Simulation summary

| Crystal | Space group | System | measured | Method | Remark | Result |
|---|---|---|---|---|---|---|
| I | I4/mmm | at 6 GPa | - | HSE06+D3(BJ) | - | density of electronic states g(E) within roughly 0.2 eV on either side of the Fermi level 0.338 states/eV per atom; average Fermi velocity 17.09 10⁵ m/s |
| FePdSc₄ | P4/mmm | - | - | PBEsol+SOC | - | density of electronic states g(E) within roughly 0.2 eV on either side of the Fermi level 0.868 states/eV per atom |
| Co₂Ga₂Y | I4/mmm | - | - | PBEsol | - | density of electronic states g(E) within roughly 0.2 eV on either side of the Fermi level 0.607 states/eV per atom |
| Ag₃Nb | P4/nmm | uniaxial strain ε = -1% along [001] | - | r2SCAN | - | density of electronic states g(E) within roughly 0.2 eV on either side of the Fermi level 0.426 states/eV per atom; energy relative to the unstrained structure 0.629 meV per atom; σ (uniaxial, tension positive) -1.067 GPa |
| AuMg₃Rh₄ | P4/mmm | - | - | PBEsol | - | density of electronic states g(E) within roughly 0.2 eV on either side of the Fermi level 1.023 states/eV per atom |
| AuBa₄Rh | C2/m | - | - | LDA | - | density of electronic states g(E) within roughly 0.2 eV on either side of the Fermi level 0.411 states/eV per atom |
| As₄GaIn₃ | I4/mmm | under 1 GPa | - | MN15-L | - | density of electronic states g(E) within roughly 0.2 eV on either side of the Fermi level 0.539 states/eV per atom |
| CGeSi | I4̄m2 | biaxial ε∥ = -1.5%, (001) plane | - | PBEsol | - | density of electronic states g(E) within roughly 0.2 eV on either side of the Fermi level 0.199 states/eV per atom; energy relative to the unstrained structure 4.411 meV per atom; average in-plane stress (σxx + σyy)/2 (tensile > 0) -3.683 GPa |
| Bi₃S₂Se₂ | C2/m | - | - | SCAN+rVV10 | - | density of electronic states g(E) within roughly 0.2 eV on either side of the Fermi level 0.378 states/eV per atom |
| Pt₂Se₃TaTe₃ | Cm | - | - | HSE06+D3(BJ) | - | density of electronic states g(E) within roughly 0.2 eV on either side of the Fermi level 0.389 states/eV per atom |
| Mo₂W | P1̄ | under 5 GPa | - | PBEsol | - | density of electronic states g(E) within roughly 0.2 eV on either side of the Fermi level 0.568 states/eV per atom |
| Cr₄MgMo | F4̄3m | - | - | HSE06 | - | density of electronic states g(E) within roughly 0.2 eV on either side of the Fermi level 0.299 states/eV per atom; shear modulus (VRH average) 93.25 GPa; Young's modulus E in the Hill approximation 246.2 GPa; elastic stiffness constant C11 320.3 GPa; elastic stiffness constant C12 181.5 GPa; elastic stiffness constant C44 113.7 GPa |
| iron digermanide (FeGe₂) | I4/mcm | - | ordered moment = 1 μB (for Fe, 4.2 K, approximate) | MS-PBEl | - | density of electronic states g(E) within roughly 0.2 eV on either side of the Fermi level 0.369 states/eV per atom; spin polarization ratio near the Fermi energy -2.68 %; largest single-site spin moment (m_max) 1.421 μ_B |
| Bi₅Hg₂Pb | Cm | biaxial ε∥ = +0.8%, (010) plane | - | PBEsol | - | density of electronic states g(E) within roughly 0.2 eV on either side of the Fermi level 0.480 states/eV per atom; energy relative to the unstrained structure 0.295 meV per atom; average in-plane stress (σxx + σyy)/2 (tensile > 0) 0.217 GPa |
| Co₄NiRu | C2/m | - | - | r2SCAN | - | density of electronic states g(E) within roughly 0.2 eV on either side of the Fermi level 0.978 states/eV per atom; spin polarization ratio near the Fermi energy -55.99 %; largest single-site spin moment (m_max) 2.056 μ_B |
| AlN₄NbTi₂ | R3m | same cell size and shape as CrTi₂NbN₄ | - | PBEsol | - | density of electronic states g(E) within roughly 0.2 eV on either side of the Fermi level 0.336 states/eV per atom |
| Cu₂Mg₄Pd | R3̄m | - | - | WC | - | density of electronic states g(E) within roughly 0.2 eV on either side of the Fermi level 0.368 states/eV per atom |
| AlCd₂Ga₃In₂ | C2/m | - | - | HSE06 | - | density of electronic states g(E) within roughly 0.2 eV on either side of the Fermi level 0.324 states/eV per atom |
| Ag₃Ir₂Sc₃ | P6̄2m | - | - | optB86b-vdW | - | density of electronic states g(E) within roughly 0.2 eV on either side of the Fermi level 0.471 states/eV per atom |
| RuNi2Pt2Pd | P4/mmm | +2% biaxial strain in the (001) plane | - | LDA | - | density of electronic states g(E) within roughly 0.2 eV on either side of the Fermi level 1.625 states/eV per atom; spin polarization ratio near the Fermi energy -32.11 %; largest single-site spin moment (m_max) 0.439 μ_B |
| Cd₂Mn | P4/mmm | - | - | TM | not the ground state | density of electronic states g(E) within roughly 0.2 eV on either side of the Fermi level 0.591 states/eV per atom; average Fermi velocity 5.963 10⁵ m/s; spin polarization ratio near the Fermi energy -40.89 %; largest single-site spin moment (m_max) 3.545 μ_B |
| Sn3S | Pmm2 | +3% biaxial strain in the (001) plane | - | LDA+SOC | doubtful: the k-mesh, or the interpolation on it, may be too coarse | density of electronic states g(E) within roughly 0.2 eV on either side of the Fermi level 0.432 states/eV per atom; average Fermi velocity 6.915 10⁵ m/s |
| Zr4CdC2As | P-6m2 | - | - | PBEsol | - | density of electronic states g(E) within roughly 0.2 eV on either side of the Fermi level 0.669 states/eV per atom |
| NiAs-type titanium monotelluride | - | under 4.5 GPa | - | PBEsol | - | density of electronic states g(E) within roughly 0.2 eV on either side of the Fermi level 0.558 states/eV per atom; average Fermi velocity 2.210 10⁵ m/s |
| Li4AuCu3 | Pmm2 | - | - | PBEsol | - | density of electronic states g(E) within roughly 0.2 eV on either side of the Fermi level 0.288 states/eV per atom |
| Ag3Al5 | Cm | - | - | r2SCAN | - | density of electronic states g(E) within roughly 0.2 eV on either side of the Fermi level 0.239 states/eV per atom |
| Pt₂Ta | Immm | - | - | r2SCAN | - | density of electronic states g(E) within roughly 0.2 eV on either side of the Fermi level 0.501 states/eV per atom; average Fermi velocity 6.291 10⁵ m/s |
| As₄B₂In₃N | Imm2 | - | - | HSE06 | - | density of electronic states g(E) within roughly 0.2 eV on either side of the Fermi level 0.109 states/eV per atom |
| InNTi₂ | R3m | biaxial ε∥ = -4.5%, (112̄0) plane | - | LDA | - | density of electronic states g(E) within roughly 0.2 eV on either side of the Fermi level 0.516 states/eV per atom; average Fermi velocity 2.830 10⁵ m/s |
| lead dioxide (PbO₂) | Fm3̄m | - | - | TM | - | density of electronic states g(E) within roughly 0.2 eV on either side of the Fermi level 0.299 states/eV per atom; average Fermi velocity 2.038 10⁵ m/s |
| GeNi₅ | C2/m | - | - | PBEsol | - | density of electronic states g(E) within roughly 0.2 eV on either side of the Fermi level 1.327 states/eV per atom; spin polarization ratio near the Fermi energy -19.23 %; largest single-site spin moment (m_max) 0.146 μ_B |
| Au₄Ti | I4/m | - | - | LAK | doubtful: the average over energy may be far from the value at the Fermi level itself, and can even change the other way | density of electronic states g(E) within roughly 0.2 eV on either side of the Fermi level 0.633 states/eV per atom |